DFT results

compound  symmetry  system  method  remark  highest zone-center phonon frequency [cm⁻¹]
IrSF  P3m1  pressurized to 2 GPa  SevenNet-l3i5+D3(BJ) (machine-learned potential)  without LO-TO splitting  438